With DFT-r2SCAN, we obtain for N_Si at the Si core of the 30° Shockley partial dislocation in silicon carbide (space group F-43m, cubic) (Burgers vector 1/6⟨112⟩, line along ⟨110⟩, glide plane (111), core structure: glide set, with its core atoms paired along the line, one defect per 12.3 Å of line) a distance from N to its nearest atom (in the bulk, charge +1) of 1.68 Å and a Löwdin charge of N (in the bulk, charge +1) of 0.04 e.